First-principles data

crystal	symmetry	method	orientationally averaged effective hole mass (harmonic average) [m0]
BeZnS2	I-42d	MS0	0.702